formula & space group & system & method & remark & result \\
\hline
Ru (elemental ruthenium) & Fm3̄m & Sc_Ru at the (111) intrinsic stacking fault & r2SCAN (VASP) & - & relaxation volume (far from the fault) 6.3 Å³ \\
wurtzite gallium mononitride & - & boron on the gallium site, most stable configuration of each charge state & hybrid DFT (HSE06) & not checked against measurements & relaxation volume (charge 0) -13.5 Å³; slope of the formation energy with tensile biaxial strain in the (001) plane (charge 0) 259 meV/%; slope of the formation energy with tensile strain under uniaxial stress along [100] (charge 0) 88 meV/% \\
diamond cubic elemental silicon & - & substitutional arsenic impurity neighboring an interstitial carbon atom, most stable configuration of each charge state & hybrid DFT (HSE06) & - & relaxation volume (charge +1, Fermi level at the valence band top) 9.9 Å³; relaxation volume (charge +1, Fermi level at the conduction band bottom) 7.1 Å³; slope of the formation energy with tensile biaxial strain in the (001) plane (charge +1, Fermi level at the valence band top, minimum over orientations) -184 meV/%; slope of the formation energy with tensile biaxial strain in the (001) plane (charge +1, Fermi level at the valence band top, maximum over orientations) 104 meV/%; slope of the formation energy with tensile strain under uniaxial stress along [110] (charge +1, Fermi level at the valence band top, minimum over orientations) -95 meV/%; slope of the formation energy with tensile strain under uniaxial stress along [110] (charge +1, Fermi level at the valence band top, maximum over orientations) 99 meV/% \\
monoclinic hafnium dioxide & P2₁/c & interstitial silver atom, lowest-energy state along the hop path & DFT (r2SCAN) & a rival form or path lies close; not checked against measurements & relaxation volume (charge +1, Fermi level at the valence band top) 11.5 Å³; relaxation volume (charge +1, Fermi level at the conduction band bottom) 12.3 Å³ \\
hexagonal germanium oxide & - & interstitial lithium atom, lowest-energy state along the hop path & DFT (r2SCAN) & not checked against measurements & relaxation volume (charge +1, Fermi level at the valence band top) 6.8 Å³; relaxation volume (charge +1, Fermi level at the conduction band bottom) 13.5 Å³ \\
diamond-cubic Ge & Fd-3m & P on Ge's site next to P on Ge's site, in its lowest form at each charge & DD-r2SCAN & the pair may not be bound & relaxation volume (charge +1, Fermi level at the valence band top) -3.1 Å³; relaxation volume (charge +1, Fermi level at the conduction band bottom) 4.6 Å³; slope of the formation energy with tensile biaxial strain in the (001) plane (charge +1, Fermi level at the valence band top) 19 meV/%; slope of the formation energy with tensile strain under uniaxial stress along [110] (charge +1, Fermi level at the valence band top, minimum over orientations) -28 meV/%; slope of the formation energy with tensile strain under uniaxial stress along [110] (charge +1, Fermi level at the valence band top, maximum over orientations) 46 meV/% \\
monoclinic zirconium oxide & - & magnesium on the zirconium site neighboring an interstitial hydrogen atom, most stable configuration of each charge state & DD-r2SCAN & the pair may not be bound; not checked against measurements & relaxation volume (charge -3, Fermi level at the valence band top) 8.7 Å³; relaxation volume (charge -3, Fermi level at the conduction band bottom) 7.8 Å³; slope of the formation energy with tensile biaxial strain in the (001) plane (charge -3, Fermi level at the valence band top) -146 meV/%; slope of the formation energy with tensile strain under uniaxial stress along [100] (charge -3, Fermi level at the valence band top) -190 meV/% \\
alpha-aluminium oxide & R3̄c & fluorine on the oxygen site, most stable configuration of each charge state & DFT (r2SCAN) & not checked against measurements & relaxation volume (charge -1, Fermi level at the valence band top) 7.6 Å³; relaxation volume (charge -1, Fermi level at the conduction band bottom) -0.3 Å³; slope of the formation energy with tensile biaxial strain in the (001) plane (charge -1, Fermi level at the valence band top) -329 meV/%; slope of the formation energy with tensile strain under uniaxial stress along [100] (charge -1, Fermi level at the valence band top, minimum over orientations) -175 meV/%; slope of the formation energy with tensile strain under uniaxial stress along [100] (charge -1, Fermi level at the valence band top, maximum over orientations) -65 meV/% \\